Computed values

Crystal  Space group  Functional  Result
C15H13ClN2S  P-1  r2SCAN+rVV10  S 3p orbital occupancy per atom 4.0; mean energy of the filled sulfur 3p states measured from the valence band edge -2.82 eV; Cl 3p orbital occupancy per atom 5.1; mean energy of the filled chlorine 3p states measured from the valence band edge -3.65 eV
C10H16N2O9S3  P-1  HSE06  calculated electronic band gap 5.3 eV
OsSc6O12  R-3  r2SCAN  energy separation to the next valence band of the same spin 0.14 eV
EuB4O7  Pmn21  r2SCAN  C11 306 GPa; C12 87.4 GPa; C13 69.8 GPa; C22 352 GPa; C23 60.7 GPa; C33 376 GPa
BeCdSe2  P-4m2  r2SCAN  Cd 4d orbital occupancy per atom 10; mean energy of the filled cadmium 4d states measured from the valence band edge -8.14 eV; Se 4p orbital occupancy per atom 4.8; mean energy of the filled selenium 4p states measured from the valence band edge -2.56 eV
CsInH2P2O8  P-1  r2SCAN  shear modulus 26.0 GPa; modulus of elasticity 66.8 GPa; Poisson ratio 0.28; crystal density 3.96 g cm⁻³; bulk modulus B 50.1 GPa; universal anisotropy 0.52
BaBiAs2  C2/m  r2SCAN+rVV10  enthalpy of formation -0.7 eV atom⁻¹
Ca6SnGe2  Immm  r2SCAN  electron count per formula unit in the interstitial region 0.76
CePb2NaTe4  P2/m  r2SCAN+rVV10  energy separation to the next valence band of the same spin 0.19 eV; energy distance to the opposite-spin VBM 0.16 eV
Cu2PtIr  R-3m  r2SCAN  net spin moment 0.1 μB per atom
Al5ZnCo4  P4/mmm  r2SCAN  imaginary dielectric function ε2 (interband only) at 0.5 eV 54; imaginary dielectric function ε2 (interband only) at 0.75 eV 47; imaginary dielectric function ε2 (interband only) at 1 eV 33; imaginary dielectric function ε2 (interband only) at 1.25 eV 31; imaginary dielectric function ε2 (interband only) at 1.5 eV 25; imaginary dielectric function ε2 (interband only) at 2 eV 18
NaCl-type CuBr  -  r2SCAN  nearest-neighbour bond length d(Cu–Br) 2.68 Å